According to GGA-PBEsol, tetragonal PdRu₃V₈ [P4/mmm] has a lowest optical phonon at the zone centre (negative if imaginary) of 56.79 cm⁻¹.
At the PET-OMAD-S (machine-learned potential) level, monoclinic Sn₂Ge₇Si [Cm] shows a lowest optical phonon at the zone centre (negative if imaginary) of 41.38 cm⁻¹.
At the PET-OMat-S (machine-learned potential) level, tetragonal CdIn₃Mg₄ [P4/mmm] (remark: doubtful: it relaxed to a cell whose proportions differ from the given one's by over 8%) shows a lowest optical phonon at the zone centre (negative if imaginary) of 31.39 cm⁻¹.
At the vdW-DF2 level, hexagonal Au₃YB₂ [P6/mmm] shows a lowest optical phonon at the zone centre (negative if imaginary) of -45.07 cm⁻¹.
According to PET-OMAD-S (machine-learned potential), monoclinic Al₅Rh₂Nb [Cm] has a lowest optical phonon at the zone centre (negative if imaginary) of 76.35 cm⁻¹.
According to GGA-PBEsol, tetragonal Al₄InP₄As [I4̄] has a lowest optical phonon at the zone centre (negative if imaginary) of 99.24 cm⁻¹, a mean electronic relative permittivity of 9.043 and a long-wavelength refractive index (mean over directions) of 3.007.
According to GGA-PBEsol, tetragonal Ru₅CrSi₄ [P4/mmm] (remark: not the ground state) has a lowest optical phonon at the zone centre (negative if imaginary) of 68.49 cm⁻¹.
According to MACE-MPA-0 (machine-learned potential), monoclinic Ni₆Fe₅Si [C2/m] has a lowest optical phonon at the zone centre (negative if imaginary) of 109.1 cm⁻¹.
According to GGA-PBEsol, tetragonal AlPt₁₂Si₃ [P4/mmm] has a lowest optical phonon at the zone centre (negative if imaginary) of -54.35 cm⁻¹.
At the MACE-MPA-0 (machine-learned potential) level, orthorhombic AlZnZr₂ [Pmmm] shows a lowest optical phonon at the zone centre (negative if imaginary) of 97.46 cm⁻¹.
According to PET-MAD-S 1.6 (machine-learned potential), orthorhombic Pb₃ZnS₃Se [Pmmm] has a lowest optical phonon at the zone centre (negative if imaginary) of -145.4 cm⁻¹.
According to SevenNet-0 (machine-learned potential), monoclinic SrBaGe₄ [P2/m] has a lowest optical phonon at the zone centre (negative if imaginary) of 30.58 cm⁻¹.
At the PET-OMAD-S (machine-learned potential) level, tetragonal LiV₇ [I4/mmm] shows a lowest optical phonon at the zone centre (negative if imaginary) of 103.5 cm⁻¹.
At the EAM (force field) level, Ag2PtCu4Al3 [P3m1] shows a lowest optical phonon at the zone centre (negative if imaginary) of 22.68 cm⁻¹.
At the PET-OMat-S+D3(BJ) (machine-learned potential) level, trigonal PtSn₂S₆ [P3̄m1] shows a lowest optical phonon at the zone centre (negative if imaginary) of 28.93 cm⁻¹.
At the r2SCAN+D3(BJ) level, triclinic C₁₀H₄Cl₅NO₂S [P1̄] (-3% uniaxial strain along [001], other dimensions held) shows a lowest optical phonon at the zone centre (negative if imaginary) of 34.90 cm⁻¹.
At the PET-OMat-S (machine-learned potential) level, orthorhombic Zn₂Pb₃Se₂Te₃ [Imm2] shows a lowest optical phonon at the zone centre (negative if imaginary) of -31.52 cm⁻¹.
At the HSE06+D3(BJ) level, triclinic C₆F₈O₄ [P1̄] (at 3 GPa) shows a lowest optical phonon at the zone centre (negative if imaginary) of 64.45 cm⁻¹.
According to GGA-PBEsol, trigonal Bi₂Ag [P3̄m1] has a lowest optical phonon at the zone centre (negative if imaginary) of 58.80 cm⁻¹.
At the vdW-DF-cx level, tetragonal CHN [I4mm] (at 0.5 GPa) shows a lowest optical phonon at the zone centre (negative if imaginary) of 249.0 cm⁻¹.
According to GGA-PBEsol, orthorhombic Mn₆C₂O [Cmmm] has a lowest optical phonon at the zone centre (negative if imaginary) of -81.57 cm⁻¹.
According to PET-OMAD-S (machine-learned potential), tetragonal AlTlCs₂Cl₆ [P4/mmm] has a lowest optical phonon at the zone centre (negative if imaginary) of -266.4 cm⁻¹.
According to PET-OMAD-S (machine-learned potential), rhombohedral Hg₃Cd₄Se₃Te₄ [R3m] has a lowest optical phonon at the zone centre (negative if imaginary) of 13.14 cm⁻¹.
At the PET-MAD-S 1.6 (machine-learned potential) level, rhombohedral Al₃GaBP₅ [R3m] shows a lowest optical phonon at the zone centre (negative if imaginary) of 70.21 cm⁻¹.